Simulation summary

| formula | symmetry | method | result |
|---|---|---|---|
| orthorhombic CoCuSc3 | Fmmm | r2SCAN meta-GGA | bulk modulus B 82 GPa |
| monoclinic CaCuNi | Cm | r2SCAN meta-GGA | average volume per atom 18.2 A^3/atom |
| orthorhombic ScTe2 | Immm | r²SCAN+rVV10 | bulk modulus B 55 GPa |
| RbPuO4 | P21/c | r2SCAN meta-GGA | effective mass of holes in the b direction 7.4 m0; effective mass of holes at 9° to the c-axis 16 m0; effective mass of holes at 9° to the bc-plane normal 23 m0 |
| tetragonal GaPt3 | P4/mbm | r2SCAN meta-GGA | electric field gradient (EFG) V_zz at gallium nuclei -3.55 ×10²¹ V/m²; quadrupole asymmetry parameter for gallium 0.51; absolute value of the nuclear quadrupole coupling constant of gallium 14.7 MHz; max. NQR freq. (Ga) 7.66 MHz |
| orthorhombic IrY2 | Pnma | r2SCAN meta-GGA | stiffness matrix element C44 27.5 GPa; stiffness matrix element C55 9.5 GPa; stiffness matrix element C66 19.9 GPa |
| cubic FeNi2O4 | Fd-3m | r²SCAN+U | electric field gradient (EFG) V_zz at nickel nuclei -0.63 ×10²¹ V/m²; quadrupole asymmetry parameter for nickel 0.00; absolute value of the nuclear quadrupole coupling constant of nickel 2.47 MHz; max. NQR freq. (Ni) 1.23 MHz; electric field gradient (EFG) V_zz at iron nuclei 0.00 ×10²¹ V/m²; electric field gradient (EFG) V_zz at oxygen nuclei -0.19 ×10²¹ V/m² |
| orthorhombic In5Ru6Ta | Cmmm | r2SCAN meta-GGA | ratio of absorption cross-section to particle volume for a small sphere suspended in water at wavelengths of 400 to 700 nm 11 μm²/μm³; ratio of absorption cross-section to particle volume for a small sphere suspended in water at wavelengths of 700 to 1350 nm 8.0 μm²/μm³ |
| triclinic Nb4O12V | P1 | r²SCAN+U | stiffness matrix element C44 46.6 GPa; stiffness matrix element C55 49.5 GPa; stiffness matrix element C66 65.9 GPa; stiffness matrix element C14 10.3 GPa; stiffness matrix element C15 -4.0 GPa; stiffness matrix element C16 -3.3 GPa |
| orthorhombic Co6Fe5Rh | Cmmm | r2SCAN meta-GGA | electric field gradient (EFG) V_zz at rhodium nuclei 2.32 ×10²¹ V/m²; quadrupole asymmetry parameter for rhodium 0.14 |
| cubic IrSc2 | Fd-3m | r2SCAN meta-GGA | stiffness matrix element C11 141 GPa; stiffness matrix element C12 114 GPa; stiffness matrix element C44 45.7 GPa |
| orthorhombic NiSn7Y3 | Amm2 | r2SCAN meta-GGA | D(E_F) 0.38 per eV per atom |